Calculated properties

Formula & Method & Remark & Result \\
\hline
CH2CH adsorbed on Ir(111) & rev-vdW-DF2 & some starts fell apart, so it may be short-lived & shortest C-Ir distance (adsorbate C, surface Ir) 2.09 Å; C–H bond distance in the adsorbate 1.10 Å; internal C-C bond length of the adsorbate 1.48 Å \\
CCCC adsorbed on the Al/Ir-terminated IrAl(110) surface & rev-vdW-DF2 & - & shortest C-Ir distance (adsorbate C, surface Ir) 2.03 Å; shortest C-Al distance (adsorbate C, surface Al) 2.12 Å; longest C–C bond in the adsorbed species 1.40 Å \\